Simulation summary

bare, unpassivated (-111) surface of the monoclinic polymorph of HfO2, Co atom (in C12H10Co2O6; bonded to 5 C and Co, and to O of the surface) of reacted dicobalt hexacarbonyl tert-butylacetylene (rearranged), coverage 0.76 per nm² | r2SCAN ΔSCF on r2SCAN+rVV10 geometries (remark: its lab check passed, but had no case like this; its calibration, in a metal, may not carry over; other products may be lower; less sure, as electrons probably drifted into a level that the hole pulls down; less sure for a transition metal in a compound) | E_B(Co 2p3/2) (adsorbate-free surface E_vac = 0, calibrated to one experimental line): 786.72 eV